* Rb2RuCl4Br2 (I4/mmm, No. 139), (100) surface, 10.7 Å film: DFT-r2SCAN (remark: doubtful: the reference from which the result counts may be unsound) surface energy γ 0.10 J m-2
* Hf5MnFe4 (P4/mmm, No. 123), (110) surface, 6.6 Å film: MACE-MPA-0 (machine-learned potential) surface energy γ 2.02 J m-2
* Y2Sc4Sn3O2 (I4/mmm, No. 139), (101) surface, 12.8 Å film: DFT-r2SCAN surface energy γ 1.19 J m-2
* Sr5Ga2 (C2/c, No. 15), (001) surface, 8.1 Å film: r2SCAN+D3(BJ) surface energy γ 0.65 J m-2
* YZrPSe (R3m, No. 160), (11-20) surface, 7.5 Å film: DFT-PBEsol surface energy γ 1.42 J m-2
* RhNbO4 (P2/c, No. 13), (001) surface, 12.8 Å film: DFT-PBEsol surface energy γ 1.56 J m-2
* InGa4P4As (R3m, No. 160), (11-20) surface, 3.9 Å film: DFT-HSE06 surface energy γ 0.57 J m-2
* orthorhombic BaSiO3, (001) surface, 12.4 Å film: DFT-HSE06 surface energy γ 0.43 J m-2